Crystal & Case & Method & Remark & Result \\
\hline
interstitial O near the a-HfO$_2$/a-In$_3$GaZn$_2$O$_8$ interface & 1.0 Å from interface 1 inside amorphous HfO$_2$, coordinated by 2 Hf + 1 O + 1 Zn in the +2 charge state and by 1 Hf + 1 In + 1 Zn in the -2 state & DFT (r2SCAN) & one site in one model; a metastable level in HSE06; the glass itself may hold the carrier; the same calculation in HSE06 missed its lab check & transition level above valence band of amorphous In3GaZn2O8 (-1/-2) 0.45 eV \\
N_O with added H near the a-Al$_2$O$_3$/a-In$_3$GaZn$_2$O$_8$ interface & 0.1 angstroms inside the In$_3$GaZn$_2$O$_8$ (amorphous) from interface 1 & TASK & one site in one model; a metastable level in HSE06; the glass itself may hold the carrier; the passivant doesn't stay bonded at the defect; includes a wider rearrangement of the stack; its depth differs with its charge; the same calculation in HSE06 missed its lab check & transition level above valence band of amorphous In3GaZn2O8 (+5/+4) 0.88 eV \\